Compound  Symmetry  Case  Functional  Remark  VBM depth below vacuum [eV]
Hf2Pt3S7Se3  No. 8  2D sheet, 1-layer  r2SCAN+D3(BJ)  doubtful  5.8
BaAg2HfSe4  No. 23  (001) surface plane, film thickness 12.8 Å  SCAN  -  5.2
PdNiF6  No. 148  (11-20) surface plane, film thickness 9.8 Å  HISS  -  11.0
Cu2CdGeSSe3  No. 8  (010) surface plane, film thickness 16.0 Å  BEEF-vdW  -  5.5
HfSn2S2Se4  -  neutral S vacancy in a sheet, 27-atom cell  GGA-PBEsol  doubtful  5.7
W3MoS4Te4  -  I substituting for S (site 2 of 2) in a sheet, 1 in 12  HSE  doubtful  4.2
ordered WS1.5Se0.5  No. 7  2D sheet, number of layers: 2  HSE06+D3  doubtful  5.2
BaAuBiSe3  No. 11  (010) surface plane, film thickness 4.2 Å  r²SCAN  doubtful: the cells may differ in a second way, such as a distortion that only some of them made, so their differences needn't come from the stated change  4.9
MoSSe  -  sheet  MVS  doubtful  6.3
ScInZnSe3  No. 11  (010) surface plane, film thickness 5.8 Å  TASK  -  4.8
NaLuSe2  No. 166  (11-20) surface plane, film thickness 8.0 Å  r2SCAN+SOC  -  5.2
HgGeSe  No. 11  (010) surface plane, film thickness 4.0 Å  GGA-PBEsol  -  5.0